First-principles data

tetragonal Mg2Cs3Cl7 in I4/mmm / r2SCAN / D_calc 3.28 g/cm3 / ΔE vs. competing phases 10 meV/atom / cohesive energy of the solid 3.48 eV per atom
DyZn in Pm-3m / r2SCAN (remark: 4f moments left out) / magnetic moment 0.00 Bohr magnetons per atom
Y6VO12 in R-3 / r2SCAN / D_calc 5.17 g/cm3 / ΔE vs. competing phases 99 meV/atom / cohesive energy of the solid 6.83 eV per atom / DOS at E_F 0.45 per eV per atom
Ba4OF6 in P42/nmc / HSE06 / magnetic moment 0.00 Bohr magnetons per atom